DFT results

[RPBE on r2SCAN geometries] tantalum nitride in P-6m2, In solute, rich limits from the elemental reference phases or the onset of spontaneous vacancy formation, neglecting secondary compound phases (remark: the same calculation in r2SCAN missed its lab check; may not be converged with the cell's size; this route is in doubt): equilibrium activation energy for diffusion by the N vacancy mechanism, relative to its most stable site (Ta-rich limit) = 10.84 eV, activation energy for N-vacancy-mediated diffusion at equilibrium under N-rich conditions, referenced to the most stable site = 16.51 eV
[PBEsol on r2SCAN geometries] zirconium nitride in Fm-3m, Ga solute, rich limits from the elemental reference phases or the onset of spontaneous vacancy formation, neglecting secondary compound phases (remark: the same calculation in r2SCAN missed its lab check): equilibrium activation energy for diffusion by the N vacancy mechanism, relative to its most stable site (Zr-rich limit) = 3.03 eV, activation energy for N-vacancy-mediated diffusion at equilibrium under N-rich conditions, referenced to the most stable site = 11.03 eV
[RPBE on r2SCAN geometries] VN in P-6m2, dissolved Pt, rich limits set by the pure elements or spontaneous vacancies, ignoring other compounds (remark: the same calculation in r2SCAN missed its lab check; may not be converged with the cell's size; this route is in doubt): equilibrium activation energy for diffusion by the N vacancy mechanism, relative to its most stable site (V-rich limit) = 4.33 eV, activation energy for N-vacancy-mediated diffusion at equilibrium under N-rich conditions, referenced to the most stable site = 10.17 eV
[optB86b-vdW on r2SCAN geometries] niobium nitride in P-6m2, Bi solute, rich limits from the elemental reference phases or the onset of spontaneous vacancy formation, neglecting secondary compound phases (remark: the same calculation in r2SCAN missed its lab check; this route is in doubt): equilibrium activation energy for diffusion by the N vacancy mechanism, relative to its most stable site (Nb-rich limit) = 8.48 eV, activation energy for N-vacancy-mediated diffusion at equilibrium under N-rich conditions, referenced to the most stable site = 16.50 eV